B1 Br3 Cl2 Sc4 in C2/m, monoclinic; r²SCAN; average QTAIM charge of Sc 1.60 e; average QTAIM charge of B -2.50 e; average QTAIM charge of Br -0.78 e; average QTAIM charge of Cl -0.78 e
C24H28N4O14 in P1; r2SCAN+rVV10; average QTAIM charge of C 0.58 e; average QTAIM charge of H 0.30 e; average QTAIM charge of O -1.21 e; average QTAIM charge of N -1.36 e
Be1 Br1 I1 in Ima2, orthorhombic; r2SCAN+rVV10; average QTAIM charge of Be 1.66 e; average QTAIM charge of I -0.79 e; average QTAIM charge of Br -0.86 e
Sc2P3N7 in P-421m; r²SCAN; average QTAIM charge of Sc 2.04 e; average QTAIM charge of P 3.62 e; average QTAIM charge of N -2.13 e
strontium palladium copper antimonide (Sr2Pd4CuSb3) in P-4m2, tetragonal; r²SCAN; average QTAIM charge of Sr 1.43 e; average QTAIM charge of Pd -0.66 e; average QTAIM charge of Cu 0.03 e; average QTAIM charge of Sb -0.08 e
As1 I1 Na6 O5 in F-43m, cubic; r²SCAN; average QTAIM charge of Na 0.86 e; average QTAIM charge of As 2.76 e; average QTAIM charge of O -1.41 e; average QTAIM charge of I -0.87 e
Hf2RhIr in Cmcm; r²SCAN; average QTAIM charge of Hf 1.74 e; average QTAIM charge of Rh -1.36 e; average QTAIM charge of Ir -2.12 e
Fe1 Ge1 O1 Te1 in P4/nmm, tetragonal; r²SCAN; average QTAIM charge of Fe 1.36 e; average QTAIM charge of Ge 0.33 e; average QTAIM charge of O -1.30 e; average QTAIM charge of Te -0.38 e
magnesium rhodium palladium boride (Mg2Rh5PdB2) in P4/mbm, tetragonal; r²SCAN; average QTAIM charge of Mg 1.63 e; average QTAIM charge of Rh -0.61 e; average QTAIM charge of Pd -0.30 e; average QTAIM charge of B 0.06 e
intermetallic Ru2CuAl3 in Cmmm, orthorhombic; r²SCAN; average QTAIM charge of Ru -2.55 e; average QTAIM charge of Cu -0.85 e; average QTAIM charge of Al 1.98 e
intermetallic Ca3Pt2Sn4 in C2/m, monoclinic; r²SCAN; average QTAIM charge of Ca 1.41 e; average QTAIM charge of Pt -1.48 e; average QTAIM charge of Sn -0.31 e
francium mercury iodide (FrHgI3) in C2/m, monoclinic; r2SCAN+rVV10; average QTAIM charge of Fr 0.84 e; average QTAIM charge of Hg 0.42 e; average QTAIM charge of I -0.42 e
intermetallic SrCaPdAu in Amm2, orthorhombic; r²SCAN; average QTAIM charge of Sr 1.34 e; average QTAIM charge of Ca 1.38 e; average QTAIM charge of Pd -1.34 e; average QTAIM charge of Au -1.38 e
Al1 K1 S4 Si1 in I-4, tetragonal; r2SCAN+rVV10; average QTAIM charge of K 0.82 e; average QTAIM charge of Al 2.34 e; average QTAIM charge of Si 2.65 e; average QTAIM charge of S -1.45 e
SrBr2·2H2O in C2/c, monoclinic; r²SCAN; average QTAIM charge of Sr 1.67 e; average QTAIM charge of O -1.27 e; average QTAIM charge of H 0.61 e; average QTAIM charge of Br -0.78 e
lithium gadolinium copper oxide (LiGd4CuO8) in Cmmm, orthorhombic; r²SCAN; average QTAIM charge of Li 0.90 e; average QTAIM charge of Gd 2.13 e; average QTAIM charge of Cu 1.17 e; average QTAIM charge of O -1.33 e
Am1 O6 Sb1 Sr2 in P2_1/c, monoclinic; r²SCAN; average QTAIM charge of Sr 1.62 e; average QTAIM charge of Am 2.05 e; average QTAIM charge of Sb 3.02 e; average QTAIM charge of O -1.38 e
Br3 Cs1 P1 in P-1, triclinic; r2SCAN+rVV10; average QTAIM charge of Cs 0.84 e; average QTAIM charge of P 0.60 e; average QTAIM charge of Br -0.48 e
intermetallic HfCoGa in P-62m, hexagonal; r²SCAN; average QTAIM charge of Hf 1.52 e; average QTAIM charge of Co -1.14 e; average QTAIM charge of Ga -0.38 e
TlIn(SeO4)2 in C2/m; r²SCAN; average QTAIM charge of Tl 0.89 e; average QTAIM charge of In 2.12 e; average QTAIM charge of Se 2.99 e; average QTAIM charge of O -1.12 e
N1 O3 Ti4 in Pm-3m, cubic; r²SCAN; average QTAIM charge of Ti 1.65 e; average QTAIM charge of O -1.54 e; average QTAIM charge of N -1.97 e
Ge1 La1 Sb1 in Cmcm, orthorhombic; r2SCAN+rVV10; average QTAIM charge of La 1.48 e; average QTAIM charge of Ge -0.93 e; average QTAIM charge of Sb -0.55 e
Bi2 La4 N2 P1 in C2/m, monoclinic; r2SCAN+rVV10; average QTAIM charge of La 1.71 e; average QTAIM charge of Bi -0.91 e; average QTAIM charge of P -1.70 e; average QTAIM charge of N -1.66 e
Ba4 I6 O1 in P6_3mc, hexagonal; r2SCAN+rVV10; average QTAIM charge of Ba 1.51 e; average QTAIM charge of O -1.45 e; average QTAIM charge of I -0.76 e
intermetallic TiNbAu in P2_1/m, monoclinic; r²SCAN; average QTAIM charge of Ti 1.17 e; average QTAIM charge of Nb -0.06 e; average QTAIM charge of Au -1.11 e
ScHf2Co3 in P-3m1; r²SCAN; average QTAIM charge of Sc 1.49 e; average QTAIM charge of Hf 1.35 e; average QTAIM charge of Co -1.39 e
intermetallic CrFe2 in P-3m1, trigonal; r²SCAN; average QTAIM charge of Cr 0.35 e; average QTAIM charge of Fe -0.18 e
Ag3Zn2In2 in P-1; r²SCAN; average QTAIM charge of Ag -0.24 e; average QTAIM charge of Zn 0.09 e; average QTAIM charge of In 0.27 e
MgZr3Ti in C2/m; r²SCAN; average QTAIM charge of Mg 1.23 e; average QTAIM charge of Zr -0.53 e; average QTAIM charge of Ti 0.36 e
Ta6MoPd in I4/mmm; r²SCAN; average QTAIM charge of Ta 0.31 e; average QTAIM charge of Mo -0.60 e; average QTAIM charge of Pd -1.25 e
C8H20AlN3 in P-1, triclinic; r2SCAN+rVV10; average QTAIM charge of N -1.14 e; average QTAIM charge of H 0.01 e; average QTAIM charge of Al 2.38 e; average QTAIM charge of C 0.11 e
C32H30S2 in P-1, triclinic; r2SCAN+rVV10; average QTAIM charge of C -0.05 e; average QTAIM charge of H 0.05 e; average QTAIM charge of S 0.05 e